At the PBEsol level, intermetallic TiTaCr₄ [F4̄3m] shows a near-Fermi-level density of states (DOS, window half-width ≈ 0.2 eV) of 0.636 states/eV per atom.
At the PBEsol level, intermetallic Sr₂Rh₂Pt [Immm] (lattice parameters set to Sr₂Rh₂Ni values) shows a near-Fermi-level density of states (DOS, window half-width ≈ 0.2 eV) of 0.848 states/eV per atom.
According to PBEsol, strontium manganese zinc arsenide (SrMnZnAs) [P4/nmm] (lattice parameters set to SrMnZnP values) has a near-Fermi-level density of states (DOS, window half-width ≈ 0.2 eV) of 0.532 states/eV per atom, a spin polarisation near the Fermi level of 3.28 % and a largest local spin magnetic moment μ_spin of 1.744 Bohr magnetons.
According to LAK, calcium iron iridium germanide (Ca₂FeIr₄Ge₃) [P4̄m2] has a near-Fermi-level density of states (DOS, window half-width ≈ 0.2 eV) of 0.425 states/eV per atom, a spin polarisation near the Fermi level of -17.52 % and a largest local spin magnetic moment μ_spin of 3.316 Bohr magnetons.
According to r2SCAN-L, SrNiRuGe2 [I-4m2] (-0.8% biaxial strain in the (100) plane) has a near-Fermi-level density of states (DOS, window half-width ≈ 0.2 eV) of 0.362 states/eV per atom, a strain energy of 1.580 meV atom⁻¹ and an average in-plane stress (σ_xx + σ_yy)/2 (tensile > 0) of -1.086 GPa.
At the PBEsol level, La3Fe2Ge4 [C2/m] (+2.4% shear strain between [100] and [010]) shows a near-Fermi-level density of states (DOS, window half-width ≈ 0.2 eV) of 0.857 states/eV per atom, a spin polarisation near the Fermi level of -12.14 %, a largest local spin magnetic moment μ_spin of 0.376 Bohr magnetons, a strain energy of 2.487 meV atom⁻¹ and a shear stress τ of 1.605 GPa.
At the HSE06 level, intermetallic MgLa₃Ru [Pm3̄m] (-0.5% biaxial strain parallel to (001)) shows a near-Fermi-level density of states (DOS, window half-width ≈ 0.2 eV) of 0.602 states/eV per atom.
According to HISS+SOC, intermetallic Rh₃NiAl₄ [P4/mmm] has a near-Fermi-level density of states (DOS, window half-width ≈ 0.2 eV) of 0.187 states/eV per atom.